crystal, space group, system, theory, result
Mn₅O₄, "Cm, monoclinic", (201) slab, r²SCAN, surface energy 0.61 J/m²
hafnium titanate (HfTiO₄), "Pmma, orthorhombic", -, r²SCAN+U, volume 12.7 Å³ per atom